Simulation summary

Formula	Case	Functional	Result
the transition state of the gas-phase ligand exchange WOF4 + SiH(CH3)3 → WH(O)F3 + SiF(CH3)3	singlet path	ωB97X-D3(BJ)	imaginary frequency magnitude 169 1/cm; additional inter-reactant W–Si bond distance 3.07 Å; order of the additional tungsten-silicon bond between the two reacting species from Mayer analysis 0.16; Σq_Hirshfeld (atoms of reactant 1) -0.14 e
TS of the ligand exchange CuI(g) + SiCl4(g) → CuCl(g) + SiCl3I(g)	reaction path with 2S+1 = 1	ωB97X-D3(BJ)	imaginary frequency magnitude 75 1/cm; additional inter-reactant Cu–Si bond distance 2.31 Å; order of the additional copper-silicon bond between the two reacting species from Mayer analysis 0.58; Σq_Hirshfeld (atoms of reactant 1) 0.17 e
transition state of the gas-phase ligand exchange Rh(Me-amd)(CO)2 + SiH2Cl2 → RhCl(CO)2 + SiH2ClN(C(CH3)(NCH3))(CH3)	singlet path; Me-amd: N,N'-dimethylacetamidinate	ωB97X-D3(BJ)	imaginary frequency magnitude 59 1/cm; Σq_Hirshfeld (atoms of reactant 1) 0.44 e
TS of the ligand exchange TaH3I2(g) + SiH4(g) → TaH4I(g) + SiH3I(g)	reaction path with 2S+1 = 1	ωB97X-D3(BJ)	imaginary frequency magnitude 243 1/cm; additional inter-reactant Ta–Si bond distance 2.65 Å; order of the additional tantalum-silicon bond between the two reacting species from Mayer analysis 0.44; additional inter-reactant Ta–H bond distance 2.06 Å; order of the additional tantalum-hydrogen bond between the two reacting species from Mayer analysis 0.22; Σq_Hirshfeld (atoms of reactant 1) -0.14 e
TS of the ligand exchange GeH2Cl2(g) + SiH4(g) → GeH3Cl(g) + SiH3Cl(g)	reaction path with 2S+1 = 1	ωB97X-D3(BJ)	imaginary frequency magnitude 215 1/cm; additional inter-reactant Ge–Si bond distance 2.92 Å; order of the additional germanium-silicon bond between the two reacting species from Mayer analysis 0.21; Σq_Hirshfeld (atoms of reactant 1) -0.11 e
transition state of the gas-phase protolysis Rh(EtCp)(cod) + N2H4 → Rh(NH2NH)(cod) + EtCpH	singlet path; EtCpH: 1-ethylcyclopentadiene, cod: 1,5-cyclooctadiene	ωB97X-D3(BJ)	imaginary frequency magnitude 722 1/cm; Σq_Hirshfeld (atoms of reactant 1) 0.08 e
transition state of the gas-phase ligand exchange Mo((CH3)3CN)2(N(CH3)2)2 + BH3 → MoH((CH3)3CN)2(N(CH3)2) + BH2N(CH3)2	reaction step 2 of 2 on the singlet potential energy surface	ωB97X-D3(BJ)	imaginary frequency magnitude 117 1/cm; additional inter-reactant Mo–B bond distance 3.02 Å; order of the additional molybdenum-boron bond between the two reacting species from Mayer analysis 0.13; Σq_Hirshfeld (atoms of reactant 1) 0.18 e
gas-phase TS for protolytic formation of W(NH2)4Cl2 from W(NH2)3Cl3 and NH3 with release of HCl	reaction step 1 of 2 on the singlet potential energy surface	ωB97X-V	imaginary frequency magnitude 142 1/cm; Σq_Hirshfeld (atoms of reactant 1) -0.22 e
TS of the ligand exchange SiBr4(g) + SiH(CH3)3(g) → SiHBr3(g) + SiBr(CH3)3(g)	reaction path with 2S+1 = 1	ωB97X-D3(BJ)	imaginary frequency magnitude 210 1/cm; length of the additional Si–Si bond between the two reactants 2.99 Å; MBO of the additional inter-reactant Si–Si bond 0.16; Σq_Hirshfeld (atoms of reactant 1) -0.21 e
TS of the ligand exchange W(CH3)3F3(g) + Al(CH3)3(g) → W(CH3)4F2(g) + Al(CH3)2F(g)	reaction step 1 of 2 on the singlet potential energy surface	ωB97X-D3(BJ)	imaginary frequency magnitude 99 1/cm; Σq_Hirshfeld (atoms of reactant 1) 0.22 e
transition state of the gas-phase addition Ta((CH3)3CN)(N(CH3)2)3 + SiH2Cl2 → Ta(SiH2ClNC(CH3)3)(N(CH3)2)3Cl	reaction step 1 of 2 on the singlet potential energy surface	ωB97X-D3(BJ)	imaginary frequency magnitude 54 1/cm; Σq_Hirshfeld (atoms of reactant 1) 0.06 e
transition state of the gas-phase protolysis Ru(Me-amd)2(CO)2 + HN(CH3)2 → Ru(N(CH3)2)(Me-amd)(CO)2 + HMe-amd	singlet path; HMe-amd: N,N'-dimethylacetamidine, Me-amd: N,N'-dimethylacetamidinate	ωB97X-D3(BJ)	imaginary frequency magnitude 840 1/cm; Σq_Hirshfeld (atoms of reactant 1) 0.05 e
transition state (TS) of SiCl3(CH2CH2CH3)(g) + Si(OH)(OSiH3)3(g) → SiCl2(OH)(CH2CH2CH3)(g) + SiCl(OSiH3)3(g)	singlet path; second reactant: a molecular model of a lone silanol; surface modeled: silica	ωB97X-D3(BJ)	imaginary frequency magnitude 22 1/cm
transition state of the gas-phase oxidative addition Rh(Me-amd)(CO)2 + HBr → RhH(Me-amd)Br(CO)2	singlet path; Me-amd: N,N'-dimethylacetamidinate	ωB97X-D3(BJ)	imaginary frequency magnitude 459 1/cm; Σq_Hirshfeld (atoms of reactant 1) 0.25 e
fourth transition state in the aqueous cleavage of the Si-N bond of Si(OH)2-NH in the ring Si(OH)2NH(SiH2NH) (a cluster model of silicon nitride) by water (helped by H3PO4)	3 further explicit waters, etchant at 1 mol/L, associative path; at this point: H transfer	B3LYP-D4/C-PCM	imaginary frequency magnitude 743 1/cm
the transition state of the gas-phase insertion SiCl(CH3)3 + SiF2 → CH3Si(CH3)2SiClF2	singlet path	ωB97X-D3(BJ)	imaginary frequency magnitude 249 1/cm; Σq_Hirshfeld (atoms of reactant 1) 0.10 e
first transition state for cleavage of the Ga–O bond in the Ga2O3 cluster model Ga(OH)F(H2O)-OGa(OH)2(H2O) by HF2⁻ in aqueous solution	3 further explicit waters, etchant at 1 mol/L, a path on which the metal first binds the new group; at this point: Ga-F forms	B3LYP-D4/C-PCM	imaginary frequency magnitude 62 1/cm; angle between the forming bond and the leaving-group bond 79 °
TS of the ligand exchange MoH(O)2Br(g) + SiH4(g) → MoH2(O)2(g) + SiH3Br(g)	reaction path with 2S+1 = 1	ωB97X-D3(BJ)	imaginary frequency magnitude 235 1/cm; additional inter-reactant Mo–Si bond distance 3.03 Å; order of the additional molybdenum-silicon bond between the two reacting species from Mayer analysis 0.26; Σq_Hirshfeld (atoms of reactant 1) -0.03 e
the transition state of the gas-phase oxidative addition MoBr4 + H2O → MoH(OH)Br4	triplet path	ωB97X-D3(BJ)	imaginary frequency magnitude 374 1/cm; additional inter-reactant Br–O bond distance 2.61 Å; order of the additional bromine-oxygen bond between the two reacting species from Mayer analysis 0.17; Σq_Hirshfeld (atoms of reactant 1) -0.02 e; integrated spin density on the atoms of reactant 1 1.29
gas-phase Mo(N(CH3)2)4/SiH2Cl2 silylation transition state leading to Mo(N(CH3)2)3(SiHCl2) + HN(CH3)2	reaction step 2 of 2 on the singlet potential energy surface	ωB97X-D3(BJ)	imaginary frequency magnitude 45 1/cm; Σq_Hirshfeld (atoms of reactant 1) 0.51 e
the transition state of the gas-phase silylation CuI + SiH2Cl2 → Cu(SiHCl2) + HI	singlet path	ωB97X-D3(BJ)	imaginary frequency magnitude 818 1/cm; additional inter-reactant Cu–H bond distance 1.47 Å; order of the additional copper-hydrogen bond between the two reacting species from Mayer analysis 0.59; additional inter-reactant I–Si bond distance 4.47 Å; order of the additional iodine-silicon bond between the two reacting species from Mayer analysis 0.12; Σq_Hirshfeld (atoms of reactant 1) 0.18 e
transition state of the gas-phase protolysis RhCp(CO)2 + CH3SH → Rh(CH3S)(CO)2 + CpH	reaction path with 2S+1 = 1	ωB97X-D3(BJ)	imaginary frequency magnitude 930 1/cm; Σq_Hirshfeld (atoms of reactant 1) 0.00 e
gas-phase TS for protolytic formation of Sn(CH3)3Cl from Sn(CH3)4 and HCl with release of CH4	reaction path with 2S+1 = 1	ωB97X-D3(BJ)	imaginary frequency magnitude 1026 1/cm; Σq_Hirshfeld (atoms of reactant 1) 0.29 e
the transition state of the gas-phase protolysis Ir(Me-amd)(CO)2 + HCOOH → Ir(HCOO)(CO)2 + HMe-amd	singlet path; HMe-amd: N,N'-dimethylacetamidine, Me-amd: N,N'-dimethylacetamidinate	ωB97X-D3(BJ)	imaginary frequency magnitude 53 1/cm; Σq_Hirshfeld (atoms of reactant 1) 0.33 e